Crystal & System & Method & Remark & Energy threshold for recoil-induced ejection (E_thr) [eV] & Threshold recoil energy divided by the unrelaxed removal energy \\
\hline
initially bare amorphous HfO2, then modified (O replaced by 2 F: 7.5 per nm²) & recoil ejection of HfF5 from the surface, kick along the outward normal to the group HfF5 as a whole with ligands that it shared with its neighbours, which has 2 Hf-F and 4 F-Hf bonds to the surface and whose Hf lies 1.82 Å below the highest atom, 1.19 nm² cell at 0 K & r2SCAN molecular dynamics & not checked against measurements; it probably comes clear as an ion, and the cost of making it neutral is counted; may be off, as the trajectory didn't conserve energy well; a learned potential made the glass; the threshold for a recoil of one of its atoms alone could be quite different & 16.3 & 1.13 \\